DFT results

SevenNet-l3i5 (machine-learned potential) run on Hf2TiVO8 (hafnium titanium vanadium oxide) [Pmmm] finished: mean atomic volume = 11.6 Å^3/atom
PET-OMat-S (machine-learned potential) run on Ba4Sn2Sb5 (barium tin antimonide) [P2/m] finished: compression modulus = 32 GPa
PBEsol run on SrSnZr2O6 (strontium tin zirconium oxide) [R3], at 8 gigapascals finished: mean atomic volume = 13.3 Å^3/atom
r²SCAN+D4+SOC run on Rn [Fm-3m] finished: mean atomic volume = 66.3 Å^3/atom
BLYP run on Pt5Ni4 intermetallic [C2/m] finished: density of states within about 0.2 eV of the Fermi energy = 1.543 states/eV per atom, near-EF spin polarization = -45.93 %, largest local spin magnetic moment μ_spin = 0.703 μB
LDA run on C2H10BN [P21/c], at 3 GPa (remark: doubtful) finished: electron band mass = 0.77 m_0
EAM (force field) run on CoNiFeCu intermetallic [Pmm2], -1.5% (001) biaxial strain finished: strain energy per atom = 3.876 meV atom⁻¹, avg. in-plane stress (+ = tension) = -3.680 GPa
HSE06 run on ScAl2BN4 [P2/m] finished: computed direct gap Eg,dir = 3.049 eV
r²SCAN+rVV10 run on WSn2S6 (tungsten tin sulfide) [R-3] finished: mean atomic volume = 22.1 Å^3/atom
r²SCAN run on ordered NiMo0.75W0.25O4 [C2] finished: lattice parameter a = 9.148 Å, lattice parameter b = 11.33 Å, lattice parameter c = 6.653 Å, volumetric mass density = 6.318 g/cm3, average nearest-neighbor distance = 1.869 Å, interaxial angle β in the conventional cell = 132.8 °
HSE06 run on Ti3HfO (titanium hafnium oxide) [Pm-3m] finished: density of states within about 0.2 eV of the Fermi energy = 0.473 states/eV per atom, shear modulus (VRH average) = 87.75 GPa, VRH Young's modulus = 221.2 GPa, elastic tensor component C11 = 229.4 GPa, elastic tensor component C12 = 115.8 GPa, elastic tensor component C44 = 117.4 GPa
HISS run on RbKMoCl4Br2 [C2], under uniaxial strain of +1.2% in the [001] direction finished: magnetic moment per atom = 0.22 μB per atom
r²SCAN run on Ge3AsO4F3 [R3], at 2 gigapascals finished: mean atomic volume = 15.2 Å^3/atom
SOGGA run on trirutile-type Li2TiF6, at 6 gigapascals finished: mean high-frequency relative permittivity = 2.599, zero-frequency electronic refractive index (directional average) = 1.612, birefringence n∥ − n⊥ relative to the optic axis = 0.026
HSE06 run on Ag3GeF7 [R3m], under uniaxial strain of -3% in the [11-20] direction finished: computed direct gap Eg,dir = 2.694 eV
r²SCAN run on Pb2STe [R-3m] finished: volumetric mass density = 7.808 g/cm3, average nearest-neighbor distance = 3.076 Å, lattice parameter a = 4.423 Å, lattice parameter c = 21.62 Å, minimum pair distance r_min around Pb sites = 3.023 Å
HSE06 run on MnFe7 intermetallic [Im-3m] finished: magnetic moment per atom = 2.98 μB per atom
mBJ run on BeP2 (beryllium phosphide) [P21/c], at 5 gigapascals finished: computed electronic band gap = 1.64 eV
HSE06 run on In2AlPSb2 [F222] finished: density of states within about 0.2 eV of the Fermi energy = 0.321 states/eV per atom
PET-MAD-S 1.6+D3(BJ) (machine-learned potential) run on C7H3BrN4 [P21], at 1.5 gigapascals finished: mean atomic volume = 11.4 Å^3/atom
PBEsol run on Ge5S6 [C2/m] finished: mean distance between the germanium site and the 6 closest atoms = 2.591 Å
PBEsol run on PtZr3S6Se2 [R-3m] finished: lowest q = 0 optical phonon frequency ν_opt (minus sign if imaginary) = -121.2 cm-1
PBEsol run on Al4As3Sb [I-42m] finished: threshold energy for strong absorption (10 per micrometer) = 2.313 eV, R at 589 nm = 36.84 %, refractive index at 589 nm = 4.075, optical extinction coefficient at a wavelength of 589 nm = 0.230, refractive index at 193 nm = 1.014, optical extinction coefficient at a wavelength of 193 nm = 2.467
PBEsol run on UNCl [P4/nmm], under uniaxial strain of +2% in the [001] direction finished: magnetic moment per atom = 0.67 μB per atom